Calculated properties

ωB97X-D3(BJ) gives the gas-phase reaction Hf(CH3O)3Cp + SiH(OSiH3)3 → HfH(CH3O)2Cp + Si(OCH3)(OSiH3)3 (second reactant: a molecular model of a hydride; surface modeled: silica) a Hf-H distance (new bond in the first product) of 1.86 Å, a Hf-H Mayer bond order (new bond in the first product) of 0.96, a Hirshfeld charge on the Hf in the first product of 0.62 e, a Si-O distance (new bond in the second product) of 1.62 Å, a Si-O Mayer bond order (new bond in the second product) of 1.24 and a Hirshfeld charge on the Si at the reaction site in the second product of 0.60 e.